First-principles data

formula; space group; case; measured; functional; result
RhMnCl6; C2; moments aligned in the same direction; -; LDA+U; maximum site-projected spin moment 3.918 μB
MoO3-II; P21/m; -1.5% biaxial strain in the (001) plane; unstrained MoO3 (Pnma): refractive index = 2.3; r2SCAN; "onset of the high-absorption region (α ≥ 10/μm) 3.349 eV; reflectance (589 nm) 20.78 %; refractive index at 589 nm 2.675; imaginary part of the refractive index at 589 nm 0.000; refractive index at 193 nm 1.646; imaginary part of the refractive index at 193 nm 1.376"